{"formula": "bare TiN(100)", "case": "MoCl5 adsorbed on a full inhibitor layer of benzotriazole (bound by benzotriazole → C6H4N3* + ½ H2; 5.0 per nm²), less one molecule per cell,, 1.78 nm² cell", "xc": "rev-vdW-DF2//r2SCAN+rVV10", "remark": "not checked against measurements; it binds more strongly between the inhibitors; its electronic state is in doubt; the adsorbed precursor is ionized, so this holds only at about one per cell", "energy change on adsorption of the intact molecule (negative if bound) [eV]": -0.91}
{"formula": "gas-phase dissociative ionization e⁻ + GaH2Me → GaH2⁺ + CH3 + 2 e⁻", "xc": "CCSD(T)//ωB97X-D3(BJ)", "remark": "not checked against measurements", "Eth (thermochemical, 0 K) [eV]": 10.24}
{"formula": "the reaction SiOCH(CH2N(CH3)2)(CH3)* → dmap* + Si* on Ni/Si-terminated NiSi(010) (axes b < a < c)", "case": "dmap: 1-dimethylamino-2-propoxide", "xc": "harmonic transition-state theory on optB88-vdW//rev-vdW-DF2", "remark": "the same calculation in rev-vdW-DF2 missed its lab check on barriers", "log10 k_fwd (s⁻¹) at 200 °C": 4.1, "log10 k_fwd (s⁻¹) at 300 °C": 5.6, "log10 k_fwd (s⁻¹) at 400 °C": 6.6, "common logarithm of the rate constant of the back reaction in s⁻¹ per site, at 300 °C and unit coverages": 3.5}
{"formula": "2H-MoS₂ (P63/mmc) with 12.5% of the Mo atoms replaced by Re (2.3×10²¹ cm⁻³)", "case": "non-SOC calculation, bulk layered phase, ordered array of charge-neutral dopants, undoped lattice constants from r2SCAN+rVV10", "xc": "r2SCAN on r2SCAN+rVV10 geometries", "remark": "the same calculation in HSE06 missed its lab check; the sampled k-points may miss some valleys", "m*_opt (electrons) [m₀]": 0.736, "unscreened free-carrier plasma energy [eV]": 2.08}
{"formula": "baddeleyite-type hafnium oxide", "case": "Si_Hf, charge +1, spin 1/2, about C1 symmetry, nucleus: O with 3 Hf at 2.07 to 2.15 Å, 4.2 Å from the atom with the most spin", "xc": "HSE06 hybrid DFT", "¹⁷O A-tensor eigenvalue of smallest magnitude [MHz]": -2.00, "¹⁷O HFC principal value Aii (second largest in magnitude) [MHz]": -2.09, "¹⁷O A-tensor eigenvalue of largest magnitude [MHz]": -8.36, "core-polarization contribution to the ¹⁷O isotropic hyperfine coupling constant [MHz]": 1.53}
{"formula": "amorphous InGaZnO4 (cooled at 3 K/ps)", "case": "Ga atom (neighbours O at 1.89, 1.90, 2.00 and 2.13 Å; H at 1.64 Å; nearest metal Zn at 2.87 Å; 1.64 Å from the defect) at interstitial H (charge -1; as H on metal; nearest metals Ga at 1.6 Å, Zn at 1.8 Å, Zn at 2.5 Å, Ga at 2.6 Å and Zn at 2.7 Å)", "xc": "r2SCAN meta-GGA", "remark": "not checked against measurements; a learned potential made the glass; usually not the lowest form at this charge; without the cell's charged background, about 0.2 eV higher per unit of positive charge; with the core hole its sign may differ", "ΔEB(Ga 1s, initial state) with respect to the pristine-film Ga average [eV]": 0.03, "initial-state Ga 1s core-level binding energy shift relative to the same atom in the defect-free structure [eV]": -0.21}
{"formula": "polar orthorhombic HfO₂ (S.G. 29, Pca21), 1.56% O site vacancies, uncompensated", "case": "(111) film, ε_biaxial = 0%, Hf₃₂O₆₃ per cell, monodomain, long axis ∥ x_1, P (vs. fluorite) along +x_3", "xc": "DFT (PBEsol)", "remark": "not checked against measurements", "elastic stiffness constant C44 [GPa]": 91, "elastic stiffness constant C55 [GPa]": 93, "elastic stiffness constant C66 [GPa]": 134}
{"formula": "pair of neutral Tc and Ir atoms in vacuum", "case": "lowest electronic state found, relative to the separated-atom limit", "xc": "scalar-relativistic LDA", "remark": "not checked against measurements; lacks spin-orbit coupling, which matters here", "interatomic potential energy U(r) at r = 1.8 Å [eV]": -4.046, "interatomic potential energy U(r) at r = 2 Å [eV]": -5.931}
{"formula": "gas-phase dissociation Se(NMe2) → Se + NMe2", "xc": "r2SCAN-D4//ωB97X-D3(BJ)", "remark": "not checked against measurements", "bond dissociation energy at 0 K [eV]": 2.46}
{"formula": "clean RuO₂(110) surface", "case": "surface Ru atom (bonded to 6 O; 1.1 Å below the surface's top heavy atom; one of 6 alike)", "xc": "r2SCAN ΔSCF on r2SCAN+rVV10 geometries", "remark": "its calibration, in a metal, may not carry over", "Ru 3d5/2 binding energy (referenced to the Fermi level, calibrated to one measured line) [eV]": 281.12}
{"formula": "gas-phase reaction Pt(CH3)3Cp → Pt(cyclo[CCHCHCHCH])(CH3)2 + CH4", "xc": "optB88-vdW//PBE0-D3(BJ)", "remark": "not checked against measurements", "298 K enthalpy of reaction [kJ/mol]": 122.2}
{"formula": "gas-phase DEA channel ZnCl(OCH₂CF₃) + e⁻ → ZnCl + OCH₂CF₃⁻", "xc": "B2GP-PLYP-D3(BJ)//ωB97X-D3(BJ)", "remark": "not checked against measurements", "Eth (thermochemical, 0 K) [eV]": 1.27}
{"formula": "amorphous Al2O3 between Mo(110) electrodes", "case": "Mo atom (bonded to 10 Mo at 2.63 to 3.14 Å and 2 Al at 2.88 to 3.00 Å; in the electrode's outer plane) in a stack", "xc": "r2SCAN ΔSCF", "remark": "atoms' shifts narrowly missed their lab check; one small model of the interface; the stack has a lower, rebuilt form", "Mo 3d5/2 binding energy relative to the Fermi level, calibrated to one measured line [eV]": 227.89, "Mo 3d chemical shift from the mean binding energy in the electrode interior [eV]": -0.19}
{"formula": "one Ni atom on free-standing monolayer 1H-MoSe2 with a vacancy of one Mo and three of its Se neighbours (cut from the upper face)", "case": "where it lands from below", "xc": "r2SCAN+rVV10", "electrons lost by Ni according to Bader charge analysis [e]": 0.16, "Hirshfeld atomic spin moment, Ni [μB]": 0.27, "net spin moment [μB]": 2, "nearest-neighbour Ni–Se distance [Å]": 2.25, "nearest-neighbour Ni–Mo distance [Å]": 2.76}
{"formula": "methylated amorphous SiO2 (a model of SiOCH), with 2.8 Si-CH3 and 1.4 OH per nm²", "case": "reaction O-H* + SiH2I2 → O-SiH2I* + HI at a full inhibitor layer of (dimethylamino)trimethylsilane (bound by SiMe3(NMe2) + H* → SiC3H9* + C2H7N; 0.7 per nm²), 1.45 nm² cell, gas at 10 Pa", "xc": "transition-state theory on ωB97M-V//r2SCAN+rVV10", "remark": "not checked against measurements; one patch of a glass that a learned potential made; the slab may have a lower form; with estimated vibrations", "Arrhenius activation energy for reaction from the adsorbed state (400 °C) [eV]": 1.40, "base-10 logarithm of the unimolecular rate constant from the adsorbed state in s⁻¹ at 400 °C": 1.6, "log10 of the back-reaction rate constant in s⁻¹ at 400 °C": 2.9, "log10(k_des/s⁻¹) of the gaseous product at 400 °C": 12.9, "base-10 logarithm of the reactive sticking coefficient, 400 °C": -11.6}
{"formula": "amorphous HfO2 on monolayer MoS2", "case": "Hf atom (bonded to 6 O at 1.96 to 2.34 Å; 2.2 Å into the amorphous HfO2 from the interface) in a stack", "xc": "PBEsol ΔSCF on HSE06+D3(BJ) geometries", "remark": "atoms' shifts narrowly missed their lab check; one small model of the interface; the frozen core made Hf's shifts 21% too large in test molecules", "Hf 4f core-electron binding energy shift (ΔCEBE), with the a-HfO₂ interior average set to zero [eV]": -0.20, "initial-state Hf 4f CLS (vs. a-HfO₂ interior average) [eV]": -0.17, "ΔBE(Hf 4f) from final-state screening (vs. a-HfO₂ interior average) [eV]": -0.03}
{"formula": "gaseous Cu(OMe)2", "case": "name: dimethoxocopper", "xc": "PBE0-D3(BJ)//ωB97X-D3(BJ)", "remark": "not checked against measurements; the double hybrid and the other functionals disagree", "vertical electron affinity [eV]": 1.99, "adiabatic electron affinity Eea [eV]": 2.29, "E(neutral) − E(anion) at the anion's equilibrium geometry [eV]": 2.72}
{"formula": "wz-AlN with a cation-site Sc concentration of 41.7%", "case": "(0001) epitaxial film, -2% biaxial strain, alloy modeled by one Al₂₈Sc₂₀N₄₈ SQS", "xc": "r2SCAN meta-GGA", "remark": "not checked against measurements", "unit-cell edge length a [Å]": 3.241, "c [Å]": 5.145}
{"formula": "clean CoSi₂(111) with the surface stacking sequence Si/Co/Si", "case": "O atom (bonded to 2 H, and to Si of the surface) of intact adsorbed H2O, surface coverage 0.91 nm⁻²", "xc": "PBEsol ΔSCF on r2SCAN+rVV10 geometries", "remark": "not checked against measurements", "EB(O 1s) + Φ(adsorbate-free surface) − EB(O 1s of O bonded to 2 H in gas-phase H₂O) [eV]": -0.69}
{"formula": "one Co atom on free-standing graphene with a six-atom hole (one ring) whose 6 rim atoms are replaced by N", "xc": "HSE06+rVV10 on r2SCAN+rVV10 geometries", "remark": "the same calculation in r2SCAN+rVV10 missed its lab check", "−ΔE_ads at the most stable site, relative to the free atom [eV]": 3.85, "energy of the lowest-energy site referenced to the adatom on the pristine sheet [eV]": -3.58}
{"formula": "NH₃ on fluorinated α-Al₂O₃(0001), bridging F density 15.3 × 10¹⁴ cm⁻²", "case": "undissociated, 0.73 molecules/nm²", "xc": "RPBE-D3//r2SCAN+rVV10", "remark": "not checked against measurements", "ΔE_ads (negative means binding) [eV]": -0.13}
{"formula": "bare Cu(111)", "case": "reaction Hf(NMe2)4 → Hf(NMe2)3* + NMe2* (Hf(NMe2)4 = tetrakis(dimethylamido)hafnium) at a full inhibitor layer of 1-octanethiol (bound by OctSH → C8H17S* + ½ H2; 6.1 per nm²), less one molecule per cell,, 1.48 nm² cell, gas at 10 Pa", "xc": "transition-state theory on r2SCAN+rVV10", "remark": "not checked against measurements; a surface atom is drawn up, over an unknown barrier; from a constrained structure, not a true saddle; the inhibitors move aside, over an unknown barrier; with estimated vibrations", "log10 of the forward prefactor in s⁻¹ at 250 °C, with the adsorbed state as the initial state": 9.9, "base-10 logarithm of the unimolecular rate constant from the adsorbed state in s⁻¹ at 250 °C": -56.4}
{"formula": "a-In-Zn-O (cation ratio In:Zn = 2:1)", "case": "O atom (bonded to 2 In and 2 Zn at 1.96 to 2.20 Å), pristine, quenched model 1", "xc": "r2SCAN with semicore states", "remark": "such values missed their lab check; a learned potential made the glass", "¹⁷O NMR quadrupolar coupling parameter C_Q [MHz]": -0.80}
{"formula": "zinc blende boron phosphide", "sg": "F4̄3m", "case": "Znᵢ", "xc": "r2SCAN meta-GGA", "zinc Bader net charge at a total defect charge of +2 [e]": 0.88, "zinc Bader net charge at a total defect charge of +1 [e]": 0.80}
{"formula": "the aqueous equilibrium [CdCl3(H2O)3]⁻ ⇌ [CdCl3(OH)(H2O)]²⁻ + H2O + H⁺", "xc": "r2SCAN-D4/SMD//B3LYP-D4 with 12 explicit outer waters", "remark": "the same calculation in ωB97M-V/SMD missed its lab check; the method's mean absolute error on like measurements is 2.6 log units", "acidity constant pK_a at 25 °C": 8.8}
{"formula": "gaseous HCOOH", "case": "name: formic acid", "xc": "ωB97M-V without VV10//ωB97X-D3(BJ)", "dipole moment μ [D]": 1.53, "α_iso (static, electronic) [Å^3]": 3.32}
{"formula": "W (tungsten)", "sg": "Im3̄m", "case": "Nb_W at the 1/2⟨111⟩ edge dislocation, slip vector 1/2⟨111⟩ on (110), line sense along ⟨112⟩, one defect per 7.7 Å of dislocation length", "xc": "RPBE on PBEsol geometries", "remark": "the same calculation in r2SCAN missed its lab check", "defect–dislocation interaction energy, with attraction counted as positive [eV]": 0.44}
{"formula": "clean Ru(0001)", "case": "ordered monolayer of the thiol C6H6S (R-SH → RS* + ½ H2, R = phenyl), 3.17 × 10¹⁴ molecules/cm², 1 per cell", "xc": "rev-vdW-DF2", "remark": "this kind of calculation missed its lab check; such changes were mostly too negative", "work function difference (coated minus uncoated) [eV]": -1.72}
{"formula": "bixbyite yttrium oxide", "case": "nearest-neighbor V_O–V_O pair, charge -1, spin 1/2, about C2 symmetry, nucleus: O with 4 Y at 2.22 to 2.30 Å, 4.54 Å from the atom with the most spin, mean of 2 alike", "xc": "HSE06 hybrid DFT", "Np↑ − Np↓ in the atom's PAW sphere [electrons]": 0.005}
{"formula": "CuAl₂ (copper dialuminide)", "sg": "I4/mcm", "case": "random substitution of aluminum by copper, 11.9 defects per 100 lattice sites, i.e. 18% of the Al sublattice", "xc": "DFT (PBEsol)", "remark": "the lattice partly rebuilt itself on relaxing; a cell changed shape, which a film might not allow", "typical Cu–Cu nearest-neighbor distance [Å]": 2.37, "typical distance d(Cu–Al) to the closest Al atom [Å]": 2.50, "typical Al–Al nearest-neighbor distance [Å]": 2.71}
{"formula": "gaseous YMe", "case": "name: methylyttrium", "xc": "ωB97M-V//ωB97X-D3(BJ)", "Y 5s character of the orbital vacated on vertical ionization [%]": 82, "Y 4d character of the orbital vacated on vertical ionization [%]": 11, "ionized-orbital character not attributable to occupied free-atom shells (vertical ionization) [%]": 6, "root-mean-square (RMS) radius of the orbital from which the electron is removed in vertical ionization [Å]": 2.2}
{"formula": "pair of neutral As and Hg atoms in vacuum", "case": "lowest electronic state found, relative to the separated-atom limit", "xc": "scalar-relativistic LDA", "remark": "not checked against measurements", "interatomic potential energy U(r) at r = 0.35 Å [eV]": 9060.4, "interatomic potential energy U(r) at r = 0.4 Å [eV]": 6237.7, "interatomic potential energy U(r) at r = 0.45 Å [eV]": 4405.7, "interatomic potential energy U(r) at r = 0.5 Å [eV]": 3142.6, "interatomic potential energy U(r) at r = 0.6 Å [eV]": 1656.6, "interatomic potential energy U(r) at r = 0.7 Å [eV]": 942.0}